{"compound": "3C-SiC", "space_group": "F-43m", "system": "interstitial Si, 3C polytype, charge 0, C2v symmetry", "method": "RPBE at r2SCAN's lattice", "shortest Si–C bond length at the defect [Å]": 1.777}
{"compound": "Cu(111) (clean surface)", "system": "Si atom (in C3H9Si; bonded to 3 C, and to 3 Cu of the surface) of the adsorbed product of the step SiHMe3 → SiMe3* + H*, θ = 1.14 nm⁻²", "method": "r2SCAN+rVV10", "remark": "the product may have lower forms", "d_Si-C [Å]": 1.90, "distance from Si to the nearest surface Cu atom [Å]": 2.57, "longest adsorbate–surface Si–Cu bond [Å]": 2.64, "z − z(top heavy atom of the adsorbate-free surface) [Å]": 2.2}
{"compound": "Si(111) surface with each topmost Si atom capped by one CH3", "system": "surface Si atom (bonded to C and 2 Si, and to O of the adsorbate; 1.8 Å below the adsorbate-free surface's top heavy atom; one of 2 alike) beside reacted RuO4 (split into HORu (with H from the slab, on C) and 3 × O (on Si)), θ = 0.87 nm⁻²", "method": "r2SCAN+rVV10", "remark": "other products may be lower", "d_Si-C [Å]": 1.87, "smallest bonded Si–Si distance [Å]": 2.30, "d_max(Si–Si) [Å]": 2.33, "bond length between surface Si and adsorbate O [Å]": 1.66}